Q: What does PET-OMat-S (machine-learned potential) give for trigonal ordered Ge0.25Si0.75 (space group P3m1, trigonal)?
A: The E_form is 0.02 eV atom⁻¹.

Task: estimate the PET-OMat-S (machine-learned potential) result for tetragonal MnFe2Pd4Ni5 intermetallic (space group P4mm, tetragonal).
Answer: E_form -0.09 eV atom⁻¹

Q: What does DFT (PBEsol) give for TaWRu6 (space group P4/mmm)?
A: The E_form is -0.10 eV atom⁻¹.

Q: What does DFT (PBEsol) give for rhombohedral ordered Hf0.6Zr0.4N (space group R-3m, rhombohedral) (remark: doubtful: it includes the strain energy of another functional's geometry)?
A: The E_form is -1.96 eV atom⁻¹.

Task: estimate the rVV10 result for hexagonal ordered W0.25Mo0.75Se2 (space group P-6m2, hexagonal).
Answer: E_form -0.55 eV atom⁻¹

Q: What does PET-OMAD-S (machine-learned potential) give for cubic ordered AlP0.5As0.5 (space group F-43m, cubic)?
A: The E_form is -0.49 eV atom⁻¹.

Q: What does DFT (PBEsol) give for trigonal PbSi5C6 (space group P31m, trigonal)?
A: The E_form is 0.07 eV atom⁻¹.

Q: What does DFT (PBEsol) give for ZnSnN2 (space group R3m)?
A: The E_form is 0.05 eV atom⁻¹.

Task: estimate the optB88-vdW result for hexagonal Mg14AlBi intermetallic (space group P-6m2, hexagonal) (remark: doubtful: it includes the strain energy of another functional's geometry).
Answer: E_form -0.01 eV atom⁻¹

Task: estimate the rev-vdW-DF2 result for monoclinic cesium thallium fluoride Cs4TlF5 (space group C2/m, monoclinic) (remark: doubtful: it includes the strain energy of another functional's geometry).
Answer: E_form -2.58 eV atom⁻¹

Task: estimate the LAK result for orthorhombic scandium tin bismuth oxide ScSn2BiO6 (space group Amm2, orthorhombic) (remark: doubtful: it includes the strain energy of another functional's geometry).
Answer: E_form -1.76 eV atom⁻¹

Q: What does MACE-MPA-0 (machine-learned potential) give for tetragonal lead calcium tin oxide PbCaSn2O6 (space group I-42m, tetragonal)?
A: The E_form is -1.94 eV atom⁻¹.

Task: estimate the MACE-MPA-0 (machine-learned potential) result for orthorhombic strontium hafnium niobium oxide Sr2HfNbO6 (space group Pmmm, orthorhombic).
Answer: E_form -3.20 eV atom⁻¹

Task: estimate the DFT (PBEsol) result for orthorhombic Cr4CN3 (space group Cmmm, orthorhombic).
Answer: E_form -0.36 eV atom⁻¹

Q: What does optB86b-vdW give for orthorhombic vanadium tungsten oxide V3WO8 (space group Cmmm, orthorhombic) (remark: doubtful: it includes the strain energy of another functional's geometry)?
A: The E_form is -2.48 eV atom⁻¹.

Q: What does PET-MAD-S 1.6 (machine-learned potential) give for cubic ordered LuAs0.75P0.25 (space group Pm-3m, cubic)?
A: The E_form is -1.75 eV atom⁻¹.